At the a hydrogen-like model (on r2SCAN+rVV10's band mass) level, nitrogen in an interstitial position in SnGe7Te8 (space group R3m) (remark: a hydrogen-like estimate) shows an acceptor transition level relative to the valence band maximum of 0.00 eV.
At the r2SCAN level, AgGe2Si21O48 (space group P1) shows a highest magnetic moment on any atom of 0.32 Bohr magnetons and a volume magnetization μ0M of 0.01 T.
According to r2SCAN, L12 MnPd3 has a bulk elastic modulus of 162 GPa.
According to HSE06, Mg2HgCdS4 (space group Pc) has a calculated lowest direct bandgap of 2.82 eV and a calculated Eg^SOC of 2.81 eV.
According to r2SCAN+rVV10, the (100) surface of Y4Te5S (space group C2/m) has an electron work function of 4.95 eV.
According to r2SCAN+rVV10, Sc4C2Cl5 (space group C2/m) has a magnetic moment of 0.00 μ_B/atom.
According to r2SCAN+rVV10, the (100) surface of Sc5Sb2Te2 (space group Cmce) has a γ_surf of 0.78 J/m2.
According to r2SCAN, HfTaGaC (space group P-3m1) has a magnetic moment of 0.00 μ_B/atom.
According to PBEsol, ScTi2N3 (space group P-3m1) has a bulk elastic modulus of 271 GPa.
At the r2SCAN level, Ca3Ir2O9 (space group R-3c) shows a density ρ of 6.45 g/cm³, an energy relative to competing phases of 150 meV atom⁻¹ and a crystal binding energy relative to isolated atoms of 5.04 eV/atom.
At the band alignment in G0W0 (on r2SCAN's bands) level, the (0001) surface of CsSb4O6I (space group P6/mmm) (remark: about 1.0 eV less on a face of like energy) shows a G₀W₀ ionization energy (IE) of the lowest-energy facet of 7.04 eV and a G0W0 electron affinity of 2.85 eV.
At the GW (G₀W₀@HSE06) level, Cd3BeS4 (space group I-42m) (start: HSE06) shows a calculated energy gap of 3.39 eV.
At the r2SCAN level, Ba4In6O13 (space group Iba2) shows an elongation of the crystal's equilibrium form of 1.15.
According to r2SCAN+rVV10, Ba3Zr2O7 (space group I4/mmm) (no spin) has a calculated energy gap of 3.73 eV.
According to PBEsol, RuPt15Si8 (space group F-43m) has a volume of 15.1 Å³/atom.
At the derived from HSE06, and from the study of self-trapping (r2SCAN, with the carrier's self-interaction removed), with any spin-orbit correction level, SrGa2Br6 (space group P42/m) shows a calculated energy gap, corrected for any spin-orbit coupling, minus the depth of the self-trapped electron state below the CBM of 2.02 eV.